α-quartz silicon dioxide [P3221, #154], Os substituting for Si, charge +2, spin 1, about C2 symmetry
functional: r2SCAN on HSE06 geometries
remark: the ground state is unsure
integrated spin density summed over all O sites: 0.91 electrons
integrated spin density summed over all Os sites: 1.07 electrons
integrated spin density summed over all Si sites: 0.03 electrons